Calculated properties

Task: estimate the RPBE//rev-vdW-DF2 result for AlF₂* → AlF* + F* on D0₂₃-ZrAl₃(110), Al-terminated.
Answer: reaction barrier measured from the adsorbed reactant 0.52 eV

Task: estimate the RPBE//rev-vdW-DF2 result for the reaction SiH3Cl* → SiH3* + Cl* on Si-terminated MnP-type RhSi(011) (axes b < a < c) precovered with 4.4 CH2CHCH2 per nm² (surface cell area 1.58 nm²) (remark: an adsorbed state may be short-lived; the layer rearranges into a higher form than its reference, and a lower one may exist; the path may rise further; only an estimate, as no saddle converged; the reactant is unbound in this method, so this means little).
Answer: reaction barrier measured from the adsorbed reactant 2.13 eV

Q: What does RPBE//rev-vdW-DF2 give for the reaction IrO(MeCp)* → Ir(MeCp)* + O* on Ir(100) (remark: an adsorbate's ring lies on the surface, and has nearly left its metal)?
A: The reaction barrier measured from the adsorbed reactant is 0.86 eV.

Task: estimate the RPBE//rev-vdW-DF2 result for the reaction Al(CH3CH(CH2)CH3)3* → Al(CH3CH(CH2)CH3)2* + CH3CH(CH2)CH3* on Al/Ni-terminated NiAl(110) precovered with 3.0 (EtCp) per nm² (1.64 nm² cell) (remark: only an estimate, as no saddle converged; the reactant is unbound in this method, so this means little).
Answer: reaction barrier measured from the adsorbed reactant 3.61 eV

Q: What does rev-vdW-DF2 give for CCC* → C2* + C* on Al/Ru-terminated RuAl(110) (remark: this method missed its lab check)?
A: The reaction barrier measured from the adsorbed reactant is 1.00 eV.

Q: What does r²SCAN+rVV10//rev-vdW-DF2 give for CH₃CH₂I(ads) → CH₂CH₂I(ads) + H(ads) on Mo(110) at a F precoverage of 10.7 nm⁻² (surface cell area 1.12 nm²) (remark: the same calculation in rev-vdW-DF2 missed its lab check on clean surfaces' barriers; the layer has a lower arrangement that the search missed; the barrier may be too high, as the path starts above the reactants' lowest state; the layer rearranges into a higher form than its reference, and a lower one may exist)?
A: The reaction barrier measured from the adsorbed reactant is 0.95 eV.

Q: What does r²SCAN+rVV10//rev-vdW-DF2 give for the reaction Ru(chd)(CO)3* → Ru(chd)(CO)2* + CO* on Ru(10-15) precovered with 5.9 NH per nm² (1.69 nm² cell, chd: 1,3-cyclohexadiene) (remark: the same calculation in rev-vdW-DF2 missed its lab check on clean surfaces' barriers; the layer rearranges into a higher form than its reference, and a lower one may exist; an adsorbed state may be short-lived; the search may have missed a lower arrangement of the layer)?
A: The reaction barrier measured from the adsorbed reactant is 0.19 eV.

Q: What does rev-vdW-DF2 give for the reaction CH3CCH* → CH3CC* + H* on Al-terminated Ni2Al3(10-11) (remark: this method missed its lab check)?
A: The reaction barrier measured from the adsorbed reactant is 1.45 eV and the E_a,app (from the gas-phase reactant) is -1.21 eV.

Q: What does optB88-vdW//rev-vdW-DF2 give for the reaction Zr(CH3)2Cp2* → Zr(CH3)Cp2* + CH3* on Si-terminated ZrSi2(021) (axes c < a < b) (remark: the same calculation in rev-vdW-DF2 missed its lab check; the saddle is mainly another motion than the bond's breaking)?
A: The reaction barrier measured from the adsorbed reactant is 0.64 eV and the E_a,app (from the gas-phase reactant) is -0.64 eV.

Q: What does RPBE//rev-vdW-DF2 give for the reaction Al(N(CH3)2)2I* → Al(N(CH3)2)I* + N(CH3)2* on Al/Cu-terminated η2-CuAl(001) (axes b < c < a) (remark: the barrier may be too low, as DFT didn't follow the whole path)?
A: The reaction barrier measured from the adsorbed reactant is 0.96 eV and the E_a,app (from the gas-phase reactant) is -0.65 eV.

Q: What does RPBE//rev-vdW-DF2 give for the reaction SiIOH* → OH* + SiI* on Si-terminated Mo5Si3(110) (remark: the barrier may be too low, as DFT didn't follow the whole path)?
A: The reaction barrier measured from the adsorbed reactant is 0.89 eV.

Q: What does r²SCAN+rVV10//rev-vdW-DF2 give for the dissociation step *Hf(CH₃O)(CH₃) → *Hf(CH₃) + *CH₃O on the (100) facet of HfN terminated by both Hf and N (remark: the same calculation in rev-vdW-DF2 missed its lab check)?
A: The reaction barrier measured from the adsorbed reactant is 1.65 eV.

Q: What does RPBE//rev-vdW-DF2 give for the reaction Al(N(CH₃)₂)3* → Al(N(CH₃)₂)2* + N(CH₃)₂* on Al/Sc-terminated Al₃Sc(111) precovered with 6.9 Cl per nm² (surface cell area 2.03 nm²) (remark: the layer rearranges into a higher form than its reference, and a lower one may exist; the reactant is unbound in this method, so this means little)?
A: The reaction barrier measured from the adsorbed reactant is 0.62 eV.

Task: estimate the RPBE//rev-vdW-DF2 result for the TiSi₂(111) surface reaction Si₃H₈* → SiH₃SiHSiH₃* + H* (C54 structure, Si-terminated slab, 8.8 at./nm² of preadsorbed Br) (surface cell area 1.36 nm²) (remark: the surface itself rearranges; the layer rearranges into a lower form than its reference; it may split as it lands; the layer has a lower arrangement that the search missed; counts from the reactant's rearranged layer; the top may be too high, as its layer is in a higher form than the reactant's; the search may have missed a lower arrangement of the layer; may include a further rebuilding of the surface; the layer is metastable; the reactant is unbound in this method, so this means little).
Answer: reaction barrier measured from the adsorbed reactant 3.41 eV

Q: What does r²SCAN+rVV10//rev-vdW-DF2 give for cyclo[CH₂CH₂CH₂CHCH]* → cyclo[CH₂CH₂CHCHCH]* + H* on Rh(100) (remark: the same calculation in rev-vdW-DF2 missed its lab check)?
A: The reaction barrier measured from the adsorbed reactant is 0.28 eV and the E_a,app (from the gas-phase reactant) is -1.67 eV.

Q: What does rev-vdW-DF2 give for the reaction Ti(CH3)Cl* → TiCl* + CH3* on Al-terminated Al3Ti(110) precovered with 5.7 Al(CH3) per nm² (1.4 nm² cell) (remark: this method missed its lab check on clean surfaces' barriers; the layer has a lower arrangement that the search missed; the saddle has no imaginary mode on a rigid slab; the search may have missed a lower arrangement of the layer)?
A: The reaction barrier measured from the adsorbed reactant is 0.69 eV and the TS energy shift, covered minus clean surface, gas-referenced is -0.18 eV.

Task: estimate the optB88-vdW//rev-vdW-DF2 result for the reaction MoF* → Mo* + F* on Si-terminated Mo3Si(110) precovered with 5.9 F per nm² (1.35 nm² cell) (remark: the same calculation in rev-vdW-DF2 missed its lab check on clean surfaces' barriers; the layer rearranges into a higher form than its reference, and a lower one may exist; the barrier may be too high, as the path starts above the reactants' lowest state).
Answer: reaction barrier measured from the adsorbed reactant 1.05 eV

Q: What does r²SCAN+rVV10//rev-vdW-DF2 give for the reaction CH3* → CH2* + H* on Si-terminated NiSi2(111) precovered with 3.5 CH3 per nm² (1.15 nm² cell) (remark: the same calculation in rev-vdW-DF2 missed its lab check on clean surfaces' barriers)?
A: The reaction barrier measured from the adsorbed reactant is 1.67 eV, the reverse E_a relative to isolated adsorbed products is 0.80 eV and the TS energy shift, covered minus clean surface, gas-referenced is -0.08 eV.

Q: What does r²SCAN+rVV10//rev-vdW-DF2 give for the reaction CH3CHCH2* → CH2CHCH2* + H* on Al/Co-terminated CoAl(110) precovered with 6.6 AlCl per nm² (0.91 nm² cell) (remark: the same calculation in rev-vdW-DF2 missed its lab check on clean surfaces' barriers; the layer rearranges into a higher form than its reference, and a lower one may exist; the slab's lower magnetic state isn't used)?
A: The reaction barrier measured from the adsorbed reactant is 1.31 eV, the E_a,app (from the gas-phase reactant) is 0.61 eV and the TS energy shift, covered minus clean surface, gas-referenced is 1.74 eV.

Task: estimate the RPBE//rev-vdW-DF2 result for the loss of one H atom from adsorbed CH₂CCH₂ to the Pt(111) surface, leaving CH₂CCH* and H*.
Answer: reaction barrier measured from the adsorbed reactant 0.85 eV and E_a,app (from the gas-phase reactant) -0.44 eV

Q: What does rev-vdW-DF2 give for Cl transfer to the surface (CoCl₂* → CoCl* + Cl*) on the Si-terminated CoSi₂(111) slab with a preadsorbed Co layer of 5.4 atoms nm⁻² (surface cell area 1.12 nm²) (remark: this method missed its lab check on clean surfaces' barriers)?
A: The reaction barrier measured from the adsorbed reactant is 0.48 eV, the reverse E_a relative to isolated adsorbed products is 0.28 eV, the E_a,app (from the gas-phase reactant) is -3.51 eV and the TS energy shift, covered minus clean surface, gas-referenced is -0.19 eV.

Task: estimate the RPBE//rev-vdW-DF2 result for the reaction SiFCH3* → SiCH3* + F* on Ni/Si-terminated NiSi(010) (axes b < a < c).
Answer: reaction barrier measured from the adsorbed reactant 0.28 eV

Task: estimate the optB88-vdW//rev-vdW-DF2 result for the reaction SiHCl₃* → SiCl₃* + H* on Ni-terminated δ-Ni₂Si(100) (axes b < a < c) precovered with 13.4 Si per nm² (surface cell area 1.05 nm²) (remark: the same calculation in rev-vdW-DF2 missed its lab check on clean surfaces' barriers; the surface itself rearranges).
Answer: reaction barrier measured from the adsorbed reactant 0.63 eV, reverse E_a relative to isolated adsorbed products 1.81 eV and E_a,app (from the gas-phase reactant) 0.05 eV

Q: What does r²SCAN+rVV10//rev-vdW-DF2 give for MoOCl* → MoO* + Cl* on the Mo/Si-terminated (110) surface of tetragonal MoSi₂ (remark: the same calculation in rev-vdW-DF2 missed its lab check)?
A: The reaction barrier measured from the adsorbed reactant is 2.00 eV.